r2SCAN predicts that Sr2YPSe6 [P-1, triclinic] has a V/N of 30 Å³ per atom.
r²SCAN+rVV10 predicts that YBiHfO5 [P212121, orthorhombic] has a V/N of 14 Å³ per atom.